Q: What does collision-limit rate theory on ωB97M-V//ωB97X-D3(BJ) give for the gas-phase ligand exchange Si(OCH3)4 + AlCl3 → SiCl(OCH3)3 + Al(CH3O)Cl2 (remark: not checked against measurements; no saddle was found, and the real rate may be far lower; the pair may be trapped as a complex)?
A: The log10 of an upper limit on the rate constant (cm³ molecule⁻¹ s⁻¹) at 100 °C in the high-pressure limit is -12.2, the log10 of an upper limit on the rate constant (cm³ molecule⁻¹ s⁻¹) at 200 °C in the high-pressure limit is -11.4, the log10 of an upper limit on the rate constant (cm³ molecule⁻¹ s⁻¹) at 300 °C in the high-pressure limit is -10.8 and the log10 of an upper limit on the rate constant (cm³ molecule⁻¹ s⁻¹) at 400 °C in the high-pressure limit is -10.5.

Task: estimate the collision theory for hard spheres 5 Å across result for the gas-phase abstraction Ir(MeCp)(chd) + Cl → Ir(cyclo[CH2CHCHCHCHCH])(MeCp) + HCl (chd: 1,3-cyclohexadiene) (remark: not checked against measurements; no saddle was found, and the real rate may be far lower; one step's saddle wasn't found in DFT).
Answer: log10 of an upper limit on the rate constant (cm³ molecule⁻¹ s⁻¹) at 100 °C in the high-pressure limit -9.4, log10 of an upper limit on the rate constant (cm³ molecule⁻¹ s⁻¹) at 200 °C in the high-pressure limit -9.4, log10 of an upper limit on the rate constant (cm³ molecule⁻¹ s⁻¹) at 300 °C in the high-pressure limit -9.3 and log10 of an upper limit on the rate constant (cm³ molecule⁻¹ s⁻¹) at 400 °C in the high-pressure limit -9.3

Q: What does collision theory for hard spheres 5 Å across give for the gas-phase abstraction W((CH3)3CN)2(N(CH3)2)2 + OH → W((CH3)3CN)2(CH3NCH2)(N(CH3)2) + H2O (remark: not checked against measurements; no saddle was found, and the real rate may be far lower)?
A: The log10 of an upper limit on the rate constant (cm³ molecule⁻¹ s⁻¹) at 100 °C in the high-pressure limit is -9.3, the log10 of an upper limit on the rate constant (cm³ molecule⁻¹ s⁻¹) at 200 °C in the high-pressure limit is -9.2, the log10 of an upper limit on the rate constant (cm³ molecule⁻¹ s⁻¹) at 300 °C in the high-pressure limit is -9.2 and the log10 of an upper limit on the rate constant (cm³ molecule⁻¹ s⁻¹) at 400 °C in the high-pressure limit is -9.1.

Task: estimate the collision-limit rate theory on PW6B95-D3(BJ)//ωB97X-D3(BJ) result for the gas-phase protolysis Co(acac)2 + (CH3)3CNH2 → Co((CH3)3CNH)(acac) + Hacac (Hacac: acetylacetone (enol), acac: acetylacetonate) (remark: the same calculation in ωB97M-V missed its lab check on rates; no saddle was found, and the real rate may be far lower).
Answer: log10 of an upper limit on the rate constant (cm³ molecule⁻¹ s⁻¹) at 100 °C in the high-pressure limit -28.8, log10 of an upper limit on the rate constant (cm³ molecule⁻¹ s⁻¹) at 200 °C in the high-pressure limit -24.4, log10 of an upper limit on the rate constant (cm³ molecule⁻¹ s⁻¹) at 300 °C in the high-pressure limit -21.6 and log10 of an upper limit on the rate constant (cm³ molecule⁻¹ s⁻¹) at 400 °C in the high-pressure limit -19.6

Task: estimate the collision-limit rate theory on PW6B95-D3(BJ)//ωB97X-D3(BJ) result for the gas-phase ligand exchange MnCp2 + Al(CH3)3 → Mn(CH3)Cp + Al(CH3)2Cp (remark: not checked against measurements; no saddle was found, and the real rate may be far lower; a ground state's spin is unsure).
Answer: log10 of an upper limit on the rate constant (cm³ molecule⁻¹ s⁻¹) at 100 °C in the high-pressure limit -16.7, log10 of an upper limit on the rate constant (cm³ molecule⁻¹ s⁻¹) at 200 °C in the high-pressure limit -15.1, log10 of an upper limit on the rate constant (cm³ molecule⁻¹ s⁻¹) at 300 °C in the high-pressure limit -14.0 and log10 of an upper limit on the rate constant (cm³ molecule⁻¹ s⁻¹) at 400 °C in the high-pressure limit -13.2

Q: What does collision-limit rate theory on PW6B95-D3(BJ)//ωB97X-D3(BJ) give for NiCl2 + CH3CH2OH → Ni(CH3CH2O)Cl + HCl (gas-phase protonolysis) (remark: the same calculation in ωB97M-V missed its lab check on rates; no saddle was found, and the real rate may be far lower)?
A: The log10 of an upper limit on the rate constant (cm³ molecule⁻¹ s⁻¹) at 100 °C in the high-pressure limit is -16.4, the log10 of an upper limit on the rate constant (cm³ molecule⁻¹ s⁻¹) at 200 °C in the high-pressure limit is -14.9, the log10 of an upper limit on the rate constant (cm³ molecule⁻¹ s⁻¹) at 300 °C in the high-pressure limit is -13.9 and the log10 of an upper limit on the rate constant (cm³ molecule⁻¹ s⁻¹) at 400 °C in the high-pressure limit is -13.2.

Q: What does collision theory for hard spheres 5 Å across give for the abstraction Al(C2H5)3(g) + F(g) → Al(C2H4)(C2H5)2(g) + HF(g) (remark: not checked against measurements; no saddle was found, and the real rate may be far lower; one step's saddle wasn't found in DFT; the pair may be trapped as a complex)?
A: The log10 of an upper limit on the rate constant (cm³ molecule⁻¹ s⁻¹) at 100 °C in the high-pressure limit is -9.3, the log10 of an upper limit on the rate constant (cm³ molecule⁻¹ s⁻¹) at 200 °C in the high-pressure limit is -9.2, the log10 of an upper limit on the rate constant (cm³ molecule⁻¹ s⁻¹) at 300 °C in the high-pressure limit is -9.2 and the log10 of an upper limit on the rate constant (cm³ molecule⁻¹ s⁻¹) at 400 °C in the high-pressure limit is -9.1.

Q: What does collision-limit rate theory on PW6B95-D3(BJ)//ωB97X-D3(BJ) give for the gas-phase ligand exchange YCl3 + SiH(CH3)3 → YHCl2 + SiCl(CH3)3 (remark: not checked against measurements; no saddle was found, and the real rate may be far lower)?
A: The log10 of an upper limit on the rate constant (cm³ molecule⁻¹ s⁻¹) at 100 °C in the high-pressure limit is -25.6, the log10 of an upper limit on the rate constant (cm³ molecule⁻¹ s⁻¹) at 200 °C in the high-pressure limit is -22.0, the log10 of an upper limit on the rate constant (cm³ molecule⁻¹ s⁻¹) at 300 °C in the high-pressure limit is -19.6 and the log10 of an upper limit on the rate constant (cm³ molecule⁻¹ s⁻¹) at 400 °C in the high-pressure limit is -17.9.